Calculated properties

[DFT-r2SCAN] weberite-type Gd3NbO7 (space group C2221): bulk over shear modulus = 1.80, longitudinal sound speed = 5.78 km/s, transverse sound speed = 3.26 km/s, mean sound speed = 3.63 km/s, Debye temperature = 450 K, minimum lattice thermal conductivity = 1.2 W/(m K)
[DFT-r2SCAN] tetragonal AgAu5Sb (space group P4/mmm) (remark: metallic, and in good metals electrons carry most of the heat): bulk over shear modulus = 6.03, longitudinal sound speed = 3.05 km/s, transverse sound speed = 1.12 km/s, mean sound speed = 1.28 km/s, Debye temperature = 141 K, minimum lattice thermal conductivity = 0.41 W/(m K)
[DFT-r2SCAN] Mg2Ir5BeB2 (space group P4/mbm) (remark: metallic, and in good metals electrons carry most of the heat): bulk over shear modulus = 2.09, longitudinal sound speed = 5.26 km/s, transverse sound speed = 2.85 km/s, mean sound speed = 3.18 km/s, Debye temperature = 411 K, minimum lattice thermal conductivity = 1.1 W/(m K)
[r2SCAN+rVV10] orthorhombic CsErSiS4 (space group P212121): bulk over shear modulus = 1.91, longitudinal sound speed = 3.48 km/s, transverse sound speed = 1.93 km/s, mean sound speed = 2.15 km/s, Debye temperature = 216 K, minimum lattice thermal conductivity = 0.47 W/(m K)